Ge3O4 (P42/mbc), C on O's site, site 8h at 0.1 0.62 0 by DD-RSH-CAM (remark: further charges may be stable) => transition level above valence band (0/-1) 1.38 eV, transition level below conduction band (0/-1) 2.49 eV, transition level above valence band (-1/-2) 1.86 eV, transition level below conduction band (-1/-2) 2.01 eV
monoclinic ScAuBaTe3(001) surface (P21/m, #11), outermost layer Te, subsurface Te and Sc by r²SCAN+rVV10 => tensile surface stress averaged over directions 1.0 N/m
tetragonal Ga3InPd4La2(100) surface (P-4m2, #115), outermost layer LaPd2Ga2, subsurface LaPd2InGa and, on the other side, outermost layer LaPd2InGa, subsurface LaPd2Ga2 by r2SCAN => mean surface energy 1.09 J/m², mean tensile surface stress averaged over directions 0.9 N/m
monoclinic CdHgO2 (C2/m, #12), Li substitutional on Cd, at the chemical potentials of the host's decomposition phases by r²SCAN with HSE06 band edges (remark: further charges may be stable; The perfect crystal gains by a distortion that a defect or a carrier set off in another calculation, so it is probably unstable at 0 K, and these numbers are for the undistorted form) => formation energy with Fermi level at valence band top (charge -1) 2.57 eV
monoclinic Mg6SeS5 (C2/m, #12), interstitial Se by r²SCAN with HSE06 band edges (remark: further charges may be stable) => transition level above valence band (+2/0) 0.63 eV, transition level below conduction band (+2/0) 2.90 eV
Heusler InAu2U(111) surface, outermost layer a half layer of In, subsurface Au by r2SCAN => work function 4.30 eV
tetragonal Ga2Te5(110) surface (I4/m, #87), outermost layer a half layer of Te, subsurface Te and Te, from the bulk band edges by r²SCAN+rVV10 => electron affinity 4.06 eV
K2Te (Fm-3m), (110) surface, ending in half a plane of K2Te over K2Te by r²SCAN+rVV10 => filled surface states above valence top 0.58 eV, tensile surface stress averaged over directions 0.1 N/m